First-principles data

We ran r2SCAN on the (10-10) surface of La3Ir2 [R-3] and found that its WF is 2.8 eV.